Computed values

- Sr2Ca6IrPd in Fm-3m, neutral Sr vacancy, 30-atom cell, from the pure elements: hybrid DFT (HSE06) (remark: doubtful: it includes the strain energy of another functional's geometry) formation energy 0.65 eV
- CuAlTe2, neutral Cu vacancy in a sheet, 36-atom cell, from the pure elements: DFT (PBEsol) formation energy 0.26 eV
- TaWS2Se2, neutral selenium-site vacancy (next to 1 Ta and 2 W) in a sheet, pure-element reservoirs, 36-atom supercell: DFT (r2SCAN) formation energy 2.62 eV
- Cr2MoVO6 in R3, neutral vanadium-on-chromium antisite defect (site 1 of 2), pure-element reservoirs, 40-atom supercell: DFT (PBEsol) formation energy -0.75 eV
- PbHgZn2Te4 in Pmm2, neutral Te vacancy (next to 2 Hg and 2 Zn), 32-atom cell, from the pure elements: DFT (PBEsol) formation energy 1.93 eV
- Y2Pd2Ga in P4/mbm, neutral palladium-site vacancy, pure-element reservoirs, 30-atom supercell: DFT (PBEsol) formation energy 1.39 eV
- AgZn5Ga4 in R-3m, neutral interstitial nitrogen, pure-element reservoirs, 40-atom supercell: PET-MAD-S 1.6 (machine-learned potential) formation energy 0.63 eV
- Zr2Ti4MoN7 in P-1, neutral titanium-site vacancy (site 2 of 2), pure-element reservoirs, 42-atom supercell: DFT (PBEsol) formation energy 3.03 eV
- Cs2NbClI5 in I4mm, neutral I vacancy (site 1 of 2), 36-atom cell, from the pure elements: DFT (PBEsol) formation energy 1.76 eV
- Cd2OS in Cm, neutral sulfur-site vacancy (site 1 of 2), pure-element reservoirs, 32-atom supercell: hybrid DFT (HSE06) formation energy 2.39 eV
- La2HfZrO7 in Imma, neutral lanthanum-site vacancy (site 2 of 2), pure-element reservoirs, 44-atom supercell: DFT (PBEsol) formation energy 13.57 eV
- SrLa2InN in P4/mmm, neutral nitrogen-site vacancy, pure-element reservoirs, 30-atom supercell: SevenNet-0 (machine-learned potential) formation energy 2.80 eV